DFT results

Cu4Ho2Ge3Si (P4mm) was studied in r²SCAN, where its volume equals 16 Å³ per atom.
MnWB2 (Pmc21) was studied in GGA-PBE, where its volume equals 10 Å³ per atom.
Within r²SCAN, SnFeBa2O6 (I4/mmm) is found to have a volume of 13 Å³ per atom.
FeCl3·2H2O (C2/m) was studied in r²SCAN+rVV10, where its volume equals 13 Å³ per atom.
Cs3Sb7 (P63) was studied in r²SCAN, where its volume equals 52 Å³ per atom.
KLi2MnF6 (P2/m) was studied in r²SCAN+U, where its volume equals 13 Å³ per atom.
BaLiI3 (Imma) was studied in r²SCAN+rVV10, where its volume equals 37 Å³ per atom.
SnRbIBr2 (Pnma) was studied in r²SCAN+rVV10, where its volume equals 38 Å³ per atom.
Within r²SCAN+rVV10, PbFrI3 (Pnma) is found to have a volume of 48 Å³ per atom.
Within r²SCAN, SrCoIn4Sn (P4/mmm) (no spin) is found to have a volume of 24 Å³ per atom.
Lu4Al2O (I4/mmm) was studied in r²SCAN, where its volume equals 22 Å³ per atom.
FeMgCsS3 (C2/m) was studied in r²SCAN+rVV10, where its volume equals 27 Å³ per atom.